## MnNa2Se3 (C2/m, No. 12)
HSE06 results
computed bandgap energy: 0.71 eV

## RbAlTi2O6 (C2/c)
HSE06 results
computed bandgap energy: 4.86 eV

## Cs3Na2HgF9 (P-3m1)
HSE06 results
computed bandgap energy: 0.40 eV

## PdCa2As2 (C2/m, No. 12)
r2SCAN results
computed bandgap energy: 0.00 eV